Calculated properties

* Mg-Nb-Ga compound MgNbGa2 [P4/mmm], Al_Mg center, 1-in-8 replacement: PET-OMat-S (machine-learned potential) energy of substitution 0.0 eV
* Ca5P2Sb [Fmmm], Bi_P center, 1-in-8 replacement: SevenNet-l3i5 (machine-learned potential) energy of substitution 1.4 eV
* Co-Ag-Cu compound CoAgCu5 [P1], Fe_Cu center (next to 1 Ag, 1 Co and 10 Cu), 1-in-20 replacement: HSE06 (remark: doubtful: it includes the strain energy of another functional's geometry) energy of substitution 0.5 eV
* Mn2CoB2 [Cmmm], Ni substituting for Co, 1 in 6: SevenNet-0 (machine-learned potential) energy of substitution 0.1 eV